Calculated properties

| Compound | Symmetry | System | Theory | Result |
|---|---|---|---|---|
| As4 O1 S3 | P1, #1 | +3% biaxial strain in the (001) plane | r2SCAN+D3(BJ) | ΔE vs. the undeformed cell 9.810 meV/atom; mean in-plane normal stress in the tension-positive convention 2.255 GPa |
| Ag1 Ba2 Li1 P2 | P-6m2, #187 | - | revM06 | calculated VBM–CBM gap 2.4 eV |